We ran r²SCAN+U+rVV10 on PtTiSF6 (P-1) and found that its volume per atom is 14.9 Å^3/atom.

We ran r2SCAN on Pt<sub>2</sub>CuGa (No. 123) and found that its E<sub>form</sub> is -0.52 eV atom⁻¹.

We ran r2SCAN on BaWF<sub>8</sub> (No. 33) and found that its total magnetic moment per atom is 0.00 μB per atom.

We ran r²SCANh on CuMg<sub>4</sub>V<sub>2</sub>O<sub>10</sub> (No. 5) and found that its E<sub>form</sub> is -2.54 eV atom⁻¹.